Calculations on a (0 0 1)-oriented hafnium phosphide surface (Fm-3m, no. 225) (15.7 Å film) with PBEsol yield a theoretical VBM–CBM gap of 0.00 eV.